DFT results

B19 MoPt, under +2.4% shear between [010] and [001] | DFT (PBEsol) (remark: without LO-TO splitting) | highest optical phonon frequency at Γ 228 cm^-1
InGa₂AlAs₄ in I4̄ | DFT-LDA | formation enthalpy -0.32 eV per atom
Ag₂InAlSe₄ in I4̄ | r2SCAN meta-GGA | cell volume per atom 26.3 A^3/atom
Ba₂STe in P4/mmm | HSE06 hybrid DFT | computed bandgap energy 2.55 eV
Al2AsPSe6Te2 in P1 | PET-OMat-S (machine-learned potential) | incompressibility 14 GPa
H₂InBr₅ in P1 | HSE06+D3(BJ) | cell volume per atom 27.9 A^3/atom
Ba2IrNiO6 in Fm-3m | r2SCAN meta-GGA | cell volume per atom 13.0 A^3/atom
Sc₄Cu₃ in R3̄m | r2SCAN meta-GGA | D(E) averaged from about 0.2 eV below to about 0.2 eV above E_F 0.812 states/eV per atom
In₂Ga₂SeS₂Te in Cm | HSE06+D3(BJ) | direction-averaged hole mass m_h (harmonic mean) 0.290 m_e | G_Hill 20.56 GPa | aggregate Young's modulus Y (VRH) 51.65 GPa | ω_max(Γ) of the simulation cell 336.9 cm^-1 | enthalpy of mixing ΔH_mix from the Cm end members In₂Ga₂Se₃Te and In₂Ga₂S₃Te -0.541 meV/atom | polycrystalline Poisson's ratio ν (Hill average) 0.256
KAg₃SnSe₄ in P4̄3m | DFT (PBEsol) | lowest Γ-point phonon frequency excluding acoustic modes (imaginary reported as negative) 21.89 cm^-1 | birefringence n_∥ − n_⊥ relative to the optic axis 0.000
InGa₂N₂As in P3m1, +1.2% (101̄0) biaxial strain | SevenNet-l3i5 (machine-learned potential) | lowest Γ-point phonon frequency excluding acoustic modes (imaginary reported as negative) 56.31 cm^-1
Ba₂AuAs in R3m | PET-OMAD-S (machine-learned potential) (remark: without LO-TO splitting) | highest optical phonon frequency at Γ 136 cm^-1
ZrMo₅ in Cmmm | r2SCAN meta-GGA | D(E) averaged from about 0.2 eV below to about 0.2 eV above E_F 0.461 states/eV per atom | Drude plasma energy ħω_p averaged over directions 6.253 eV | orientation-averaged ρλ product 9.979 10⁻¹⁶ Ω m²
LiYTeSe in R3m | r2SCAN+D3(BJ) | formation enthalpy -1.76 eV per atom
Al₄Se₃SH₄ in P1 | rVV10 | incompressibility 18 GPa
Al in Im-3m | DFT (PBEsol) (remark: doubtful) | average Fermi velocity 15.83 10⁵ m/s